{"formula": "monoclinic Mo5W(100) surface", "sg": "C2/m, No. 12", "case": "11.5 Å thin film", "xc": "rev-vdW-DF2", "remark": "doubtful: it includes the strain energy of another functional's geometry", "specific surface energy [J/m^2]": 3.37}
{"formula": "trigonal Co2Fe(0001) surface", "sg": "P-3m1, No. 164", "case": "6.1 Å thin film", "xc": "SevenNet-0 (machine-learned potential)", "specific surface energy [J/m^2]": 1.42}
{"formula": "A-type scandium sesquioxide(0001) surface", "case": "16.7 Å thin film", "xc": "r2SCAN", "specific surface energy [J/m^2]": 0.64}
{"formula": "orthorhombic NiCoFe(100) surface", "sg": "Imm2, No. 44", "case": "4.9 Å thin film", "xc": "PET-OMat-S (machine-learned potential)", "specific surface energy [J/m^2]": 2.38}
{"formula": "monoclinic yttrium orthoniobate(100) surface", "sg": "P2_1, No. 4", "case": "10.4 Å thin film", "xc": "MACE-MPA-0 (machine-learned potential)", "specific surface energy [J/m^2]": 0.85}
{"formula": "tetragonal zirconium(IV) oxide(100) surface", "case": "3.6 Å thin film", "xc": "SevenNet-0 (machine-learned potential)", "specific surface energy [J/m^2]": 0.81, "lab value": "ZrO2 (tetragonal, P42/nmc): mean surface energy = 0.9 J/m² (nanostructure, surface enthalpy, nanocrystalline samples, area from XRD crystallite size, oxide melt solution calorimetry)"}
{"formula": "orthorhombic SiCO4(110) surface", "sg": "C222_1, No. 20", "case": "4.4 Å thin film", "xc": "SevenNet-0+D3(BJ) (machine-learned potential)", "specific surface energy [J/m^2]": 0.62}
{"formula": "B2 AlIr(110) surface", "case": "10.5 Å thin film", "xc": "WC", "remark": "doubtful: it includes the strain energy of another functional's geometry", "specific surface energy [J/m^2]": 2.02}
{"formula": "orthorhombic CoTiSi(100) surface", "sg": "Pnma, No. 62", "case": "12.2 Å thin film", "xc": "RPBE", "remark": "doubtful: it includes the strain energy of another functional's geometry", "specific surface energy [J/m^2]": 2.49}
{"formula": "hexagonal AgCo(11-20) surface", "sg": "P-6m2, No. 187", "case": "4.1 Å thin film", "xc": "EAM (force field)", "specific surface energy [J/m^2]": 1.41}
{"formula": "D023 hafnium trialuminide(100) surface", "case": "5.9 Å thin film", "xc": "MACE-MPA-0 (machine-learned potential)", "specific surface energy [J/m^2]": 1.65}
{"formula": "NiAs-type chromium monoantimonide(11-20) surface", "case": "4.0 Å thin film", "xc": "SevenNet-0 (machine-learned potential)", "specific surface energy [J/m^2]": 0.70}
{"formula": "rhombohedral BiNi2Y2Sb(11-20) surface", "sg": "R3m, No. 160", "case": "9.1 Å thin film", "xc": "r2SCAN", "remark": "doubtful: it includes the strain energy of another functional's geometry", "specific surface energy [J/m^2]": 1.28}
{"formula": "antifluorite dipotassium monoxide(110) surface", "case": "4.5 Å thin film", "xc": "PBE+D3(BJ)", "remark": "doubtful: it includes the strain energy of another functional's geometry", "specific surface energy [J/m^2]": 0.45}
{"formula": "tetragonal InSc4N5(100) surface", "sg": "I4/m, No. 87", "case": "3.6 Å thin film", "xc": "PET-OMAD-S (machine-learned potential)", "specific surface energy [J/m^2]": 1.51}
{"formula": "orthorhombic VHfO4(100) surface", "sg": "Cmmm, No. 65", "case": "13.1 Å thin film", "xc": "MACE-MPA-0 (machine-learned potential)", "specific surface energy [J/m^2]": 0.35}
{"formula": "tetragonal WGeSi(110) surface", "sg": "I4mm, No. 107", "case": "11.6 Å thin film", "xc": "PET-OMat-S (machine-learned potential)", "specific surface energy [J/m^2]": 1.69}
{"formula": "orthorhombic NbTaSb2(100) surface", "sg": "Imm2, No. 44", "case": "9.2 Å thin film", "xc": "MS2", "remark": "doubtful: it includes the strain energy of another functional's geometry", "specific surface energy [J/m^2]": 2.02}
{"formula": "cotunnite strontium difluoride(010) surface", "case": "7.5 Å thin film", "xc": "LDA", "remark": "doubtful: it includes the strain energy of another functional's geometry", "specific surface energy [J/m^2]": 0.73, "lab value": "SrF2 (fluorite, Fm-3m): surface energy = 0.26 J/m² (controlled cleavage)"}
{"formula": "rhombohedral YbBaPBr(11-20) surface", "sg": "R3m, No. 160", "case": "8.9 Å thin film", "xc": "PET-OMat-S (machine-learned potential)", "specific surface energy [J/m^2]": 0.56}
{"formula": "tetragonal ThGeTe(100) surface", "sg": "I4/mmm, No. 139", "case": "4.2 Å thin film", "xc": "PET-MAD-S 1.6 (machine-learned potential)", "remark": "doubtful: the cells may differ in a second way, such as a distortion that only some of them made, so their differences needn't come from the stated change", "specific surface energy [J/m^2]": 0.85}
{"formula": "orthorhombic indium monoiodide(001) surface", "sg": "Cmcm, No. 63", "case": "7.0 Å thin film", "xc": "r2SCAN", "specific surface energy [J/m^2]": 0.17}
{"formula": "trigonal AlGa2As3(11-20) surface", "sg": "P3m1, No. 156", "case": "6.1 Å thin film", "xc": "PBEsol", "remark": "doubtful: it includes the strain energy of another functional's geometry", "specific surface energy [J/m^2]": 0.77}
{"formula": "Sn2CdSeTe2", "sg": "P21/m", "case": "(010) surface, 4.4 Å film", "xc": "PBE", "specific surface energy [J/m^2]": 0.09}
{"formula": "tetragonal Sn2Ag2Sr(100) surface", "sg": "I4/mmm, No. 139", "case": "4.6 Å thin film", "xc": "PBE", "specific surface energy [J/m^2]": 0.62}
{"formula": "tetragonal Nb2ZrCN2(001) surface", "sg": "I4/mmm, No. 139", "case": "6.7 Å thin film", "xc": "PBE", "remark": "doubtful: it includes the strain energy of another functional's geometry", "specific surface energy [J/m^2]": 1.15}
{"formula": "cubic yttrium hexaboride(111) surface", "sg": "Pm-3m, No. 221", "case": "11.8 Å thin film", "xc": "optB88-vdW", "remark": "doubtful: it includes the strain energy of another functional's geometry", "specific surface energy [J/m^2]": 1.47}
{"formula": "T′-lanthanum copper oxide(100) surface", "case": "9.9 Å thin film", "xc": "PBEsol", "specific surface energy [J/m^2]": 1.07}
{"formula": "trigonal Ba2OS(11-20) surface", "sg": "P3m1, No. 156", "case": "9.2 Å thin film", "xc": "PET-OMAD-S (machine-learned potential)", "specific surface energy [J/m^2]": 0.19}
{"formula": "MnP-type platinum monosilicide(001) surface", "case": "14.8 Å thin film", "xc": "rev-vdW-DF2", "remark": "doubtful: it includes the strain energy of another functional's geometry", "specific surface energy [J/m^2]": 1.78}
{"formula": "beta-Ge3N4", "sg": "P63/m", "case": "(0001) surface, 7.8 Å film", "xc": "PBE+D3(BJ)", "remark": "doubtful: it includes the strain energy of another functional's geometry", "specific surface energy [J/m^2]": 2.20}
{"formula": "HfTiN", "sg": "Cmmm", "case": "(010) surface, 7.5 Å film", "xc": "PBEsol", "specific surface energy [J/m^2]": 2.83}